Compound	Space group	Functional	Result
Ba$_{2}$AuP	R3m	r²SCAN+rVV10 shifted to the HSE06 gap	refractive index at 589 nm (across c) 3.26; refractive index at 589 nm (along c) 4.48
Na$_{3}$AlSb$_{2}$	Ibam	r²SCAN+rVV10 shifted to the HSE06 gap	refractive index at 589 nm (along a) 3.98; refractive index at 589 nm (along b) 3.60; refractive index at 589 nm (along c) 4.04